Simulation summary

Cs2RbInF6 in Fm-3m by DD-RSH-CAM -> computed E_g^dir 11.92 eV